Computed values

We ran DFT-PBE on Hg4Zn2Se3Te3 (Pm) (+3% biaxial strain in the (100) plane, other dimensions held) and found that its calculated energy band gap is 0.0 eV. When Al4P2AsSb (Pmm2) (+2% uniaxial strain along [010]) is calculated with PBE+D3, the total energy per atom referenced to zero strain is 3.068 meV per atom and the tension-positive uniaxial stress is 2.095 GPa.